First-principles data

## gas-phase ligand exchange Ti(CH3)2Cp2 + Si2H6 → TiH(CH3)Cp2 + CH3SiH2SiH3
ωB97X-D3(BJ) results
length of the first reactant's titanium–carbon bond undergoing reaction: 2.14 angstrom
Mayer's bond order for the reacting titanium-carbon bond in the first-listed reactant: 1.11
q_Hirshfeld(Ti) in the first reactant: 0.34 e
internuclear distance of the reacting Si–H bond in the second reactant: 1.49 angstrom
Si-H Mayer BO (reacting bond, reactant 2): 0.95
q_Hirshfeld(Si) at the reaction site in reactant 2: 0.2 e

## NO adsorbed on Ru(0001) precovered with 1.9 (Cp) per nm², 1.59 nm² cell
r²SCAN+rVV10//rev-vdW-DF2 results
remark: the same calculation in rev-vdW-DF2 missed its lab check on clean surfaces; the clean surface's cell may differ in width
adsorption energy difference from the bare surface (positive if weaker): -0.14 eV

## H-covered diamond(110), reaction CH3(g) + H* → CH4(g) (abstraction by a radical) at a surface C atom, 1.07 nm² cell
transition-state theory on ωB97M-V//r²SCAN+rVV10 with a CCSD(T) cluster correction results
remark: r2SCAN+rVV10 missed its lab check on barriers
decadic logarithm of the rate per available site in 1/s, from the gas phase over the barrier, at 1 Torr and 700 °C: 1.7
decadic logarithm of the rate per available site in 1/s, from the gas phase over the barrier, at 1 Torr and 900 °C: 2.2
decadic logarithm of the rate per available site in 1/s, from the gas phase over the barrier, at 1 Torr and 1100 °C: 2.5

## amorphous In-Ga-Zn oxide (In:Ga:Zn = 2:3:1), Ga atom (bonded to 4 O; 2.57 Å from the defect) at interstitial H (charge -1; as a hydroxyl; nearest metals Ga at 2.6 Å, Ga at 2.6 Å, Ga at 2.8 Å, Ga at 3.4 Å and Zn at 3.4 Å)
r2SCAN meta-GGA results
remark: not checked against measurements; a learned potential made the glass; it may ionize in a larger cell; metals trap two of the electrons, and in HSE06 such forms are almost never as stable as charge +1; without the cell's charged background, about 0.2 eV higher per unit of positive charge; with the core hole its sign may differ
initial-state Ga 1s core-level binding energy shift relative to the Ga average in the defect-free film: 0.68 eV
initial-state Ga 1s core-level binding energy shift relative to the same atom in the defect-free structure: 0.13 eV

## atomic O adsorbed on Si-terminated IrSi(011) (axes b < a < c) precovered with 15.3 Si per nm², 1.57 nm² cell
rev-vdW-DF2 results
remark: this method missed its lab check on clean surfaces; the layer is metastable
ΔE_f [H2O(g)/H2(g) reference]: -1.48 eV
adsorption energy difference from the bare surface (positive if weaker): -1.65 eV

## amorphous In-Ga-Zn-O (In:Ga:Zn = 3:1:1), O atom (bonded to 3 In and 1 Zn; 2.80 Å from the defect) at an O vacancy holding one H (charge -1; as H on metal; the missing O was bonded to 4 In; nearest metals In at 2.1 Å, In at 2.1 Å, In at 2.5 Å, In at 2.6 Å and In at 2.8 Å)
r2SCAN meta-GGA results
remark: such values missed their lab check; a learned potential made the glass; it may ionize in a larger cell; metals trap two of the electrons, and in HSE06 such forms are almost never as stable as charge +1
NQCC C_Q for ¹⁷O: -1.67 MHz
electric-field-gradient (EFG) asymmetry η: 0.52

## ordered Hf0.5Zr0.5O2 (No. 7), Si_Hf–W_Hf, polar orthorhombic phase, Hf and Zr in alternate (001) planes, charge -1, spin 3/2, about C1 symmetry, nucleus: Zr with 7 O at 2.05 to 2.28 Å, 3.42 Å from the atom with the most spin
PBEsol on HSE06 geometries results
remark: hardly checked against measurements for such a metal; the isotropic part is numerically unsure by about 3 MHz; the isotropic part lacks core polarization
⁹¹Zr isotropic hyperfine coupling constant: -5.07 MHz

## HfF4 (100), ligand transfer F* + BBr3 → Br* + BFBr2, which hands Br to a top Hf atom (originally bonded to 6 F), A = 1.52 nm² per surface cell
rev-vdW-DF2//r²SCAN+rVV10 results
remark: r2SCAN+rVV10 missed its lab check on barriers; a lower path may exist; a more strongly bound state lies off this path
overall barrier including desorption (largest rise from any state to a later one): 0.25 eV

## In2O3 (amorphous), In atom (bonded to 5 O; to 7 O without the defect; 2.32 Å from the defect) at an O vacancy (charge 0; the missing O was bonded to 4 In; nearest metals In at 2.0 Å, In at 2.1 Å, In at 2.3 Å, In at 2.8 Å and In at 3.4 Å)
LAK on r²SCAN geometries results
remark: such values missed their lab check, which had only other elements; a learned potential made the glass; the structure isn't a minimum in HSE06; it may ionize in a larger cell
indium-115 quadrupolar coupling C_Q: -207 MHz

## hexagonal GaN, B_Ga–Li_Ga, total magnetic moment 1 μB for q = +1 and 0 μB for q = 0, metastable configuration at q = +1
HSE06 hybrid DFT results
remark: the same atoms are lower as another defect; such values missed their lab check
effective phonon energy ħΩ in charge state +1, along the +1/0 configuration coordinate: 35 meV
Franck–Condon energy E_FC in final charge state 0, from the ground-state geometry of initial charge state +1: 0.77 eV
Huang–Rhys factor S for relaxation in charge state 0 from the geometry of charge state +1: 16
effective phonon energy ħΩ in charge state 0, along the +1/0 configuration coordinate: 44 meV
luminescence band width at 0 K for capture of an electron by the defect with charge +1: 0.47 eV

## reactant complex of the gas-phase oxidative addition Pt(CH3)2(cod) + HF → PtH(CH3)2(cod)F, singlet; cod: 1,5-cyclooctadiene
PBE0-D3(BJ)//ωB97X-D3(BJ) results
remark: not checked against measurements
H(298 K) − ΣH(free reactants, 298 K): -31.9 kJ mol⁻¹

## Zr-site-substituted SrZrO3 in the perovskite structure (1 C per 8 f.u.), P1, fully optimized at zero pressure
DFT (PBEsol) results
remark: not checked against measurements
computed band gap E_g: 3.85 eV

## additional C atom in a-Ta2N, one cell, highest saddle on the easiest endless route, nearby Ta at 2.00, 2.03, 2.18, 2.42 Å, excluding ZPE
r2SCAN meta-GGA results
remark: not checked against measurements; a most stable site has a host atom moved to another place, and a lower one may have been missed; an unconverged hop may be higher; for H in metallic glasses such barriers are mostly above the measured ones; a learned potential made the glass
activation energy for diffusion Q_d: 3.16 eV

## oxygen-vacancy–nitrogen complex near the interface of an amorphous Al2O3 film on amorphous InGaZnO4, 1.2 Å deep in a-Al2O3, measured from interface 1
HISS results
remark: one site in one model; the passivant doesn't stay bonded at the defect; includes a wider rearrangement of the stack; an unsure charge correction; its depth differs with its charge; the same calculation in HSE06 missed its lab check
thermodynamic charge-state transition energy (+5/+4) measured from the valence band top of amorphous InGaZnO4: 1.20 eV

## amorphous In-Zn-O with In:Zn = 1:5, Zn atom (with a share of the trapped electrons; neighbours O at 2.01, 2.08 and 2.15 Å; nearest metal In at 2.61 Å; 5.16 Å from the defect) at interstitial H (charge -1; as a hydroxyl; nearest metals Zn at 2.3 Å, Zn at 2.5 Å, Zn at 2.5 Å, Zn at 2.5 Å and In at 2.8 Å)
r2SCAN meta-GGA results
remark: such values missed their lab check; a learned potential made the glass; it may ionize in a larger cell; metals trap two of the electrons, and in HSE06 such forms are almost never as stable as charge +1; includes a lasting rearrangement of the glass
C_Q(⁶⁷Zn): -15.4 MHz
electric-field-gradient (EFG) asymmetry η: 0.07

## amorphous W50Si20N30 with one W atom replaced by Na, sample mean, one value per site
RPBE on r²SCAN geometries results
remark: not checked against measurements; a learned potential made the glass; some hops differ from the host atom's; only 1 site gave a value; sites were chosen for an easy hop of the host's atom
ΔE_a vs W self-diffusion, vacancy hop (barrier difference − binding): -1.08 eV

## SiI3CH3 adsorbate on a Si/Ti-terminated (131) slab of C54-type TiSi2 (bulk axes a < b < c)
detailed balance with unit sticking on rev-vdW-DF2 results
remark: this method missed its lab check on binding energies; an adsorbate has partly split; some starts fell apart, so it may be short-lived
common logarithm of the desorption rate coefficient k_des in s⁻¹ at 200 °C: -12.0
common logarithm of the desorption rate coefficient k_des in s⁻¹ at 300 °C: -7.1
common logarithm of the desorption rate coefficient k_des in s⁻¹ at 400 °C: -3.6

## cubic CNb (No. 225), vacancy-mediated Zr diffusion, replacing niobium, with a niobium-site vacancy as its partner
RPBE on r²SCAN geometries results
remark: the same calculation in r2SCAN missed its lab check; the ideal crystal is unstable in this method
extrinsic diffusion activation energy (fixed vacancy concentration): 4.85 eV

## the second transition state in the aqueous cleavage of the Ge-Ge bond of GeH2(GeH3)-GeH3 (a cluster model of germanium) by F⁻, 1 further explicit water, etchant at 1 mol/L, direct path with no adduct; at this point: Ge-O forms and H transfer
B3LYP-D4/C-PCM results
Ge–Ge distance to the leaving group: 4.227 angstrom
magnitude of the imaginary frequency ν‡: 1393 cm^-1
internuclear distance of the nascent Ge–O bond: 2.122 angstrom
angle between the incoming and leaving groups at the reaction center: 45 degrees

## β-Si3N4(0001) with F and NH coverages of 6.0 and 6.0 nm⁻², etch step (*N)2SiF2 + CH3F(g) → (*N)SiF3 + *N(CH3) (CH3F breaking the Si-N back bond; once the site has reacted with 1 HF; the site also has a dative bond to *NH2), 1.50 nm² slab model
rev-vdW-DF2//r²SCAN+rVV10 results
remark: not checked against measurements
pre-reaction adsorption energy (negative = favorable): -0.25 eV
reaction energy ΔE_r (product relative to isolated reactants): 0.34 eV

## rocksalt PbSe, C_Pb defect
r²SCAN+rVV10 with HSE06 band edges results
remark: a lower state may be missing; spin-orbit coupling matters here, and is left out; this method missed its lab check
double donor level (+1/+2) above E_v: 0.53 eV
double donor level (+1/+2) below E_c: 0.19 eV

## 3C-CSi (No. 216), B_Si–Va_Si, 3C polytype, charge -1, spin 1, about Cs symmetry, nucleus: C with 1 B at 1.66 Å and 2 Si at 1.88 Å, 3.58 Å from the atom with the most spin
HSE06 hybrid DFT results
remark: the ground state is unsure; may be spin-contaminated
A(¹³C) principal value (smallest in magnitude): -4.66 MHz
intermediate-magnitude principal value of the ¹³C hyperfine tensor: -4.68 MHz
¹³C hyperfine principal value A_zz (largest in magnitude): -67.0 MHz
part of the ¹³C hyperfine constant a_iso due to core-electron spin polarization: 23.7 MHz

## rutile cell of 16 TiO2 formula units in which 2 Al and 1 Mo occupy Ti sites, lowest-total-energy arrangement found, relaxed lattice and positions, Fmm2, b ≥ a in ideal rutile axes
DFT-LDA results
remark: not checked against measurements
length of lattice vector a: 4.541 angstrom
unit-cell dimension b: 4.541 angstrom
unit-cell dimension c: 2.906 angstrom
V per formula unit: 29.96 Å^3
max(abs(α − 90°), abs(β − 90°), abs(γ − 90°)): 0.4 degrees

## tetragonal Pt2Si (No. 139), stretched along [001], otherwise unconstrained
r2SCAN meta-GGA results
strain energy at 1% tensile strain: 0.8 meV/atom
strain energy at 2.5% tensile strain: 5.1 meV/atom
strain energy at 5% tensile strain: 20.3 meV/atom
strain energy at 7.5% tensile strain: 44.3 meV/atom
strain energy at 10% tensile strain: 75.8 meV/atom
strain energy at 12.5% tensile strain: 114.8 meV/atom